Simulation summary

| formula | symmetry | case | functional | ρλ perpendicular to the c-axis [10⁻¹⁶ Ω m²] | ρλ along the c-axis [10⁻¹⁶ Ω m²] |
|---|---|---|---|---|---|
| HfZrCuZn | P4mm, tetragonal | on the lattice of HfZrPdZn | DFT (r2SCAN) | 11.83 | 14.66 |